First-principles data

Calculations on NaTiO(BO3) in P-6c2, hexagonal with r²SCAN yield a net moment of 0.00 μB/atom.
With GGA-PBE, we obtain for SrCuAl2Si in P4/nmm, tetragonal a net moment of 0.00 μB/atom.